crystal & space group & system & method & substitution energy [eV] \\
\hline
CrSi$_{2}$ & P6$_{4}$22 & P substituting for Si (P$_\text{Si}$), sublattice concentration 1/18 & PBE & 0.84 \\
Ga$_{6}$N$_{5}$P & Cm & Se substituting for N (Se$_\text{N}$) (site 3 of 5), sublattice concentration 1/10 & r2SCAN+D3(BJ) & 2.42 \\